First-principles data

We ran r²SCAN+U on O7 Si2 Ti2 in C2/m and found that its bulk modulus is 180 GPa. We ran r²SCAN+rVV10 on GeSb4S7 in P-3m1 and found that its bulk modulus is 34 GPa. When Nb1 O10 V3 in P-4m2 is calculated with r²SCAN+rVV10, the bulk modulus is 46 GPa. When WO3 in P-421m is calculated with r²SCAN, the bulk modulus is 161 GPa. Experiment gives WO3 (P21/c) a bulk modulus of 27 GPa. We ran r²SCAN on NaCl-type SnS and found that its bulk modulus is 58 GPa. In experiments on SnS (alpha), the bulk modulus is 36.6 GPa. When Co2 In1 Y1 in Pmma is calculated with r²SCAN, the bulk modulus is 96 GPa. When O3 Sr1 Ti1 in Imma is calculated with r²SCAN, the bulk modulus is 187 GPa. As measured, O3 Sr1 Ti1 (Pm-3m) has a bulk modulus of 179 GPa. We ran r²SCAN on chiolite (Na5Al3F14) and found that its bulk modulus is 53 GPa. We ran r²SCAN on Co2 In1 Sm1 in Pmma and found that its bulk modulus is 89 GPa. We ran r²SCAN on GdNi2Sn2 in P4/nmm and found that its bulk modulus is 108 GPa. When O7 Sn1 Ti3 in P2_1/m is calculated with r²SCAN, the bulk modulus is 155 GPa. When Nb2 O9 Sr3 Zn1 in P-3m1 is calculated with r²SCAN, the bulk modulus is 157 GPa. We ran r²SCAN on O3 Pd1 Sr2 in Immm and found that its bulk modulus is 105 GPa. We ran r²SCAN on B6 Co21 Sb2 in Fm-3m and found that its bulk modulus is 209 GPa. We ran r²SCAN on O9 Sr4 V2 in P-3c1 and found that its bulk modulus is 98 GPa. We ran r²SCAN+rVV10 on Ge4Sb2Te7 in R-3m and found that its bulk modulus is 39 GPa.